- monoclinic Mg1 Pt2 Si2 (C2/m, No. 12): r²SCAN PDOS(E_F) of platinum 5d orbitals per eV per atom of Pt 0.16, PDOS(E_F) of silicon 3p orbitals per eV per atom of Si 0.22
- CaPt6CuB2 (P6/mmm): r²SCAN PDOS(E_F) of calcium 3d orbitals per eV per atom of Ca 0.15, PDOS(E_F) of platinum 5d orbitals per eV per atom of Pt 0.28, PDOS(E_F) of copper 3d orbitals per eV per atom of Cu 0.096, PDOS(E_F) of boron 2p orbitals per eV per atom of B 0.16